{"formula": "reaction Rh(Me-amd)(CO)2* + O* → Rh(Me-amd)(CO)* + CO2* on Rh(111)", "case": "Me-amd: N,N'-dimethylacetamidinate", "xc": "harmonic transition-state theory on r²SCAN+rVV10//rev-vdW-DF2", "remark": "the same calculation in rev-vdW-DF2 missed its lab check on barriers; the saddle is only one stage's, and another may be higher; DFT didn't follow the whole path; the slab's lower magnetic state isn't used", "log10 of the forward rate constant in s⁻¹ (200 °C, per site at unit coverages)": -5.1, "log10 of the forward rate constant in s⁻¹ (300 °C, per site at unit coverages)": -1.8, "log10 of the forward rate constant in s⁻¹ (400 °C, per site at unit coverages)": 0.6, "log10 of the backward rate constant in s⁻¹ (300 °C, per site at unit coverages)": 2.6}
{"formula": "F on O's site in amorphous InGaZnO4", "case": "at an O site originally bonded to Ga at 1.92 Å, Zn at 2.00 Å, Ga at 2.11 Å, In at 2.25 Å", "xc": "DFT-r2SCAN", "remark": "a learned potential made the glass; not checked against measurements; one site in one model", "reaction energy of filling the O vacancy (negative if favourable) (from ½F2, charge 0 when empty and +1 when filled, Fermi level at the conduction band minimum) [eV]": -5.52, "reaction energy of filling the O vacancy (negative if favourable) (from ½F2, charge +2 when empty and +1 when filled, Fermi level at the conduction band minimum) [eV]": -4.72}
{"formula": "amorphous multicomponent oxide with In, Ga and Zn cations in a mole ratio of 1:1:4", "case": "O atom (bonded to 2 In and 2 Zn; 2.83 Å from the defect) at an O vacancy holding one H (charge +1; as H on metal; the missing O was bonded to 1 In and 3 Zn; nearest metals Zn at 1.9 Å, Zn at 1.9 Å, Zn at 1.9 Å, In at 2.4 Å and Zn at 3.4 Å)", "xc": "DFT-r2SCAN", "remark": "not checked against measurements; a learned potential made the glass; without the cell's charged background, about 0.2 eV higher per unit of positive charge; with the core hole its sign may differ", "initial-state O 1s binding-energy shift (relative to its element's mean in the defect-free film) [eV]": -0.03, "initial-state O 1s binding-energy shift (relative to the same atom without the defect) [eV]": 0.19}
{"formula": "amorphous multicomponent oxide with In, Ga and Zn cations in a mole ratio of 1:3:6", "case": "Zn atom (bonded to 5 O; 3.63 Å from the defect) at an O vacancy holding one H (charge -1; as H on metal; the missing O was bonded to 1 In, 1 Ga and 2 Zn; nearest metals Ga at 1.9 Å, Zn at 2.0 Å, Zn at 2.3 Å, In at 2.9 Å and Zn at 3.5 Å)", "xc": "LAK on r²SCAN geometries", "remark": "such values missed their lab check; a learned potential made the glass; it may ionize in a larger cell; metals trap two of the electrons, and in HSE06 such forms are almost never as stable as charge +1", "quadrupole coupling C_Q of ⁶⁷Zn [MHz]": 12.9}
{"formula": "exit-channel complex of the protolysis IrF6(g) + HI(g) → IrF5I(g) + HF(g)", "case": "S = 3/2", "xc": "PBE0-D3(BJ)//ωB97X-D3(BJ)", "remark": "not checked against measurements; strong spin-orbit coupling is left out", "enthalpy at 298 K relative to the separated reactants [kJ/mol]": -106.4}
{"formula": "H2O2 adsorbed on bare RuAl(110)", "case": "coverage 1.00 per nm², intact", "xc": "r²SCAN+rVV10", "remark": "this method missed its lab check; at best metastable, as a reacted form is lower in r2SCAN+rVV10", "adsorption energy (negative if bound) [eV]": -0.83}
{"formula": "gaseous [ScCl3]2", "xc": "PBE0-D3(BJ)", "shortest Sc-Cl distance (centre to ligand) [Å]": 2.259, "longest Sc-Cl distance (centre to ligand) [Å]": 2.466, "intrinsic atomic orbital charge on the central Sc [e]": 1.21, "Bader charge on the central Sc [e]": 1.99, "distance between the two central atoms [Å]": 3.549}
{"formula": "cobalt disilicide", "case": "non-close-packed step running along [11-2] on the (111) surface, CaF2 structure, single-trilayer step on unreconstructed (132) vicinal, complete Si/Co/Si terraces of width 7.5 Å, next-to-lowest-energy PBEsol edge termination at the center of the chemical potential window, 5-coordinate Si as its least coordinated site, stoichiometry preserved", "xc": "DFT-PBEsol", "lowering of the step energy by relaxation (per period) [meV]": 89, "number of missing neighbours per period (within 2.76 Å, beyond the terraces')": 4, "step period [Å]": 6.51, "step height [Å]": 3.07}
{"formula": "gaseous [CuCl]2", "case": "name: copper monochloride dimer", "xc": "ωB97M-V//ωB97X-D3(BJ)", "Cu 4s share of the extra electron's orbital in the rearranged anion [%]": 78, "Cl 3p share of the extra electron's orbital in the rearranged anion [%]": 9, "Cu 3d share of the extra electron's orbital in the rearranged anion [%]": 4, "share of the extra electron's orbital in the rearranged anion that lies outside the free atoms' occupied shells [%]": 7, "root-mean-square radius of the extra electron's orbital in the rearranged anion [Å]": 2.1}
{"formula": "HCOOH* → COOH* + H* on EtCp-precovered Ru(0001) (1.3 EtCp/nm²)", "case": "supercell area of 1.59 nm²", "xc": "harmonic transition-state theory on r²SCAN+rVV10//rev-vdW-DF2", "remark": "the same calculation in rev-vdW-DF2 missed its lab check on clean surfaces' barriers", "log10 of the forward rate constant in s⁻¹ (200 °C)": 13.0, "log10 of the forward rate constant in s⁻¹ (300 °C)": 13.1, "log10 of the forward rate constant in s⁻¹ (400 °C)": 13.1, "log10 of the backward rate constant in s⁻¹ (300 °C, per site at unit coverages)": 3.2}
{"formula": "IrAl", "sg": "Pm-3m, No. 221", "case": "shear displacement by [001] across the (110) plane, 3% tensile strain normal to the plane, including the work done against the constant normal stress", "xc": "PBEsol on r²SCAN geometries", "remark": "not checked against measurements", "unstable stacking fault energy (also relaxed sideways) [mJ/m²]": 486}
{"formula": "pristine C54-TiSi2(001)", "case": "reaction HfCl4 → HfCl3* + Cl* at a full inhibitor layer of ethanol (bound by EtOH → C2H5O* + H*; 5.1 per nm²), surface cell area 1.57 nm²", "xc": "rev-vdW-DF2//r²SCAN+rVV10", "remark": "not checked against measurements; the inhibitors move aside, over an unknown barrier; the slab has a lower form; the top may be a constrained point on the way into the layer", "transition-state energy (relative to the separated reactants) [eV]": 0.33, "shift of the transition-state energy by the inhibitor (inhibited less uninhibited surface, each at its best site) [eV]": 3.54}
{"formula": "C", "sg": "Fd-3m", "case": "Ge on C's site next to a vacancy of C, net spin 2 μB at charge 0 and 1 μB at charge -1", "xc": "DFT-r2SCAN", "remark": "such values missed their lab check", "relaxation energy (charge 0, from the geometry of charge -1) [eV]": 0.04, "Huang Rhys factor (charge 0, from the geometry of charge -1)": 0.36, "effective phonon energy (charge 0, along the 0/-1 configuration coordinate) [meV]": 107, "relaxation energy (charge -1, from the geometry of charge 0) [eV]": 0.03, "Huang Rhys factor (charge -1, from the geometry of charge 0)": 0.32, "effective phonon energy (charge -1, along the 0/-1 configuration coordinate) [meV]": 99}
{"formula": "Ti(NEtMe)4 adsorbed on α-cristobalite SiO2(101) with 4.9 single silanols per nm²", "case": "molecularly adsorbed at 0.61 per nm²", "xc": "r²SCAN+rVV10", "remark": "at best metastable, as a reacted form is lower in r2SCAN+rVV10", "deformation energy of the surface [eV]": 0.32, "deformation energy of the adsorbate [eV]": 0.26, "interaction energy of the deformed adsorbate and surface [eV]": -1.83, "nonlocal dispersion term of the adsorption energy [eV]": -0.62}
{"formula": "(0001)-oriented α-Al2O3 with a hydroxylated surface, 15.3 bridge-bonded OH per nm²", "case": "reaction O-H* + O-AlCl2* → (O)2AlCl* + HCl (later ligand exchange; following O-H* + AlCl3 → O-AlCl2* + HCl; the grafted Al is bonded to one O and two OH of the surface), 1.37 nm² supercell", "xc": "r²SCAN+rVV10", "remark": "not checked against measurements", "reaction energy (to the separated products) [eV]": 0.87, "reaction energy (to the separated products, at the best site found) [eV]": 0.79, "reaction energy (to the adsorbed products, before desorption) [eV]": 0.40, "desorption energy of the gaseous product [eV]": 0.47}
{"formula": "β-Si3N4(0001) with 6.0 NH2 and 6.0 NH per nm²", "case": "reaction N-WCl4* + NH3 → N-WCl3(NH2)* + HCl (co-reactant's ligand exchange; following N-H* + WCl5 → N-WCl4* + HCl; the grafted W is bonded to one N of the surface; one surface proton has also moved), 1.50 nm² cell", "xc": "transition-state theory on rev-vdW-DF2//r²SCAN+rVV10", "remark": "r2SCAN+rVV10 missed its lab check on barriers; the products lie above the transition state", "log10 of the rate of crossing the barrier in s⁻¹ (from the gas at 1 Torr, per free site, 100 °C)": -2.3, "log10 of the rate of crossing the barrier in s⁻¹ (from the gas at 1 Torr, per free site, 200 °C)": -1.5, "log10 of the rate of crossing the barrier in s⁻¹ (from the gas at 1 Torr, per free site, 300 °C)": -0.9, "log10 of the rate of crossing the barrier in s⁻¹ (from the gas at 1 Torr, per free site, 400 °C)": -0.5, "log10 of the rate constant of crossing the barrier in s⁻¹ (from the adsorbed state, 100 °C)": -2.3, "log10 of the rate constant of crossing the barrier in s⁻¹ (from the adsorbed state, 200 °C)": 0.8}
{"formula": "cubic boron arsenide", "sg": "F-43m, No. 216", "case": "substitutional Ni on the B site, q = -1, S = 2/2, without phonon–carrier scattering, n_def = 1×10²⁰ cm⁻³", "xc": "r²SCAN + T-matrix and Boltzmann transport", "remark": "this method missed its lab check on dopants that give free carriers; leaves out scattering by the defect's spin or reorientation", "lattice thermal conductivity at 200 K [W/(m K)]": 98.5, "lattice thermal conductivity at 400 K [W/(m K)]": 83.9, "lattice thermal conductivity at 600 K [W/(m K)]": 73.2}
{"formula": "reaction Al(CH3CH(CH2)CH3)2(Me-amd)* → Al(CH3CH(CH2)CH3)(Me-amd)* + CH3CH(CH2)CH3* on Al-terminated θ-CuAl2(001)", "case": "Me-amd: N,N'-dimethylacetamidinate", "xc": "rev-vdW-DF2", "Al-C distance in the transition state (breaking bond) [Å]": 2.23, "magnitude of the transition state's imaginary frequency (rigid slab) [cm-1]": 33, "net Bader charge on the adsorbate in the transition state [e]": -1.78, "zero-point correction to the forward barrier [eV]": 0.00}
{"formula": "molybdenum disilicide", "sg": "I4/mmm, No. 139", "case": "C11b-type, sheared along [100] on the (011) plane, remaining stresses relaxed to zero", "xc": "DFT-r2SCAN", "strain energy (at 1.4% shear strain) [meV/atom]": 1.7, "strain energy (at 3.5% shear strain) [meV/atom]": 10.4, "strain energy (at 7% shear strain) [meV/atom]": 41.3, "strain energy (at 10.5% shear strain) [meV/atom]": 91.3, "strain energy (at 14% shear strain) [meV/atom]": 157.7}
{"formula": "bare, unpassivated (100) TiN", "case": "intact adsorbed MeSO3H, θ = 0.86 nm⁻²", "xc": "r²SCAN on r²SCAN+rVV10 geometries", "remark": "at best metastable, as a reacted form is lower", "work function with the adsorbate [eV]": 2.42}
{"formula": "beta-Ga2O3", "sg": "C2/m", "case": "Ag on Ga's site, on the 4i site with 6 O neighbours at a mean 2.00 Å", "xc": "DFT-HSE06", "remark": "this charge state isn't settled", "distance from the Ag atom to its nearest neighbour, O (charge -1) [Å]": 2.06, "displacement of the Ag atom from the lattice site (charge -1) [Å]": 0.04, "distance from the Ag atom to its nearest neighbour, O (charge -2) [Å]": 2.20, "displacement of the Ag atom from the lattice site (charge -2) [Å]": 0.34}
{"formula": "nitrided SiO2 on the (0001) and (000-1) faces of 4H-SiC", "case": "Si atom (bonded to 1 H at 1.79 Å and 3 C at 1.84 to 1.85 Å; bonded to the added H; 5.9 Å into the 4H-SiC from the interface at the Si face (0001) of 4H-SiC) at interstitial H (charge +1; 4.5 Å into the 4H-SiC from the interface at the Si face (0001) of 4H-SiC) in a stack", "xc": "HSE06 ΔSCF", "remark": "atoms' shifts narrowly missed their lab check; one small model of the interface; the frozen core made Si's shifts 12% too large in test molecules", "core-level Si 2p binding-energy shift (relative to the same atom without the defect) [eV]": 1.22}
{"formula": "gas-phase bond fission of IrO2I2 yielding IrO2I + I", "xc": "r²SCAN-D4//ωB97X-D3(BJ)", "remark": "not checked against measurements", "bond dissociation energy at 0 K [eV]": 0.86}
{"formula": "amorphous HfO2 with 6.7 OH per nm²", "case": "reaction [C4H9S]* + HfI4 → I* + [C4H9S]HfI3 at a full inhibitor layer of butanethiol (bound by BuSH + OH* → C4H9S* + H2O; 3.3 per nm²), less one molecule per cell,, 1.19 nm² cell, gas at 10 Pa", "xc": "transition-state theory on r²SCAN+rVV10", "remark": "not checked against measurements; from a constrained structure, not a true saddle; one patch of a glass that a learned potential made; with estimated vibrations", "log10 of the prefactor of the reaction from the adsorbed state in s⁻¹ (250 °C)": 13.1, "log10 of the rate constant of the reaction from the adsorbed state in s⁻¹ (250 °C)": 11.4}